Simulation summary

Within revTPSS, Mg2Cd4SeSTe4 (Cm) (remark: doubtful: it includes the strain energy of another functional's geometry) is found to have an alloy formation enthalpy from the P3m1 parent compounds MgCd2STe2 and MgCd2SeTe2 of -0.760 meV/atom.